When layered hexagonal (held flat) GaN with Li on 8.33% of the cation sites and P on 8.33% of the cation sites (stress-free, one quasi-random Ga40Li4P4N48 cell) is calculated with HSE06 on r²SCAN+rVV10 geometries (remark: not checked against measurements), the ΔEv relative to wurtzite (anion alignment) is 0.02 eV and the ΔEc relative to wurtzite (anion-aligned) is 0.23 eV.
We ran HSE06 on r²SCAN+rVV10 geometries on layered hexagonal phase of Zn₀.₆₇Mg₀.₃₃O with scandium on 12.5% of the cation sites and a compensating cation-vacancy concentration of 6.25% of those sites, constrained to stay flat (σ = 0, single SQS configuration, Zn₂₃Mg₁₆Sc₆O₄₈) (remark: not checked against measurements) and found that its ΔEv relative to wurtzite (anion alignment) is 0.14 eV and its ΔEc relative to wurtzite (anion-aligned) is 0.09 eV.
When rock salt AlN with Mg on 25% of the cation sites and V on 12.5% of the cation sites (stress-free, one quasi-random Al30Mg12V6N48 cell) is calculated with HSE06 on r²SCAN+rVV10 geometries (remark: not checked against measurements), the ΔEv relative to wurtzite (anion alignment) is -0.18 eV and the ΔEc relative to wurtzite (anion-aligned) is 0.08 eV.
When rs-Al₀.₇₅Sc₀.₂₅N doped with 4.17 cation% Hf and 4.17 anion% C (σ = 0, single SQS configuration, Al₃₄Sc₁₂Hf₂C₂N₄₆) is calculated with HSE06 on r²SCAN+rVV10 geometries (remark: not checked against measurements), the ΔEv relative to wurtzite (anion alignment) is 0.62 eV and the ΔEc relative to wurtzite (anion-aligned) is -0.83 eV.
When layered hexagonal (held flat) Al0.75Sc0.25N with Ti on 8.33% of the cation sites and C on 8.33% of the anion sites (stress-free, one quasi-random Al32Sc12Ti4C4N44 cell) is calculated with HSE06 on r²SCAN+rVV10 geometries (remark: not checked against measurements), the ΔEv relative to wurtzite (anion alignment) is 0.93 eV and the ΔEc relative to wurtzite (anion-aligned) is -0.44 eV.
We ran HSE06 on r²SCAN+rVV10 geometries on lanthanum-doped rocksalt Zn₀.₆₇Mg₀.₃₃O, dopant site fraction 8.33%, compensating cation-vacancy site fraction 4.17% (σ = 0, single SQS configuration, Zn₂₆Mg₁₆La₄O₄₈) (remark: not checked against measurements) and found that its ΔEv relative to wurtzite (anion alignment) is 0.15 eV and its ΔEc relative to wurtzite (anion-aligned) is 0.46 eV.
When zinc blende AlN co-doped with 4.17% Li and 4.17% Ta on the cation sites (σ = 0, single SQS configuration, Al₄₄Li₂Ta₂N₄₈) is calculated with HSE06 on r²SCAN+rVV10 geometries (remark: not checked against measurements), the ΔEv relative to wurtzite (anion alignment) is 1.23 eV and the ΔEc relative to wurtzite (anion-aligned) is -0.61 eV.